Computed values

1. boron at the [1-10] tilt Σ11 (113) symmetric coincidence-site-lattice grain boundary in FCC Au, most stable site, one solute atom per 0.71 nm²: DFT (r2SCAN) shortest B-Au distance from the solute 2.24 Å, net atomic charge of the B solute (Bader) 0.36 e, B solute Voronoi volume 11.1 Å3